Simulation summary

With r2SCAN, we obtain for Sn at the Σ11 (113)[1-10] symmetric tilt grain boundary in fcc Rh (one solute atom per 0.84 nm²) (remark: not checked against measurements) a free-surface segregation energy from a substitutional site in bulk Rh (negative if bound) (solute at its most stable site on either fracture surface) of -1.62 eV.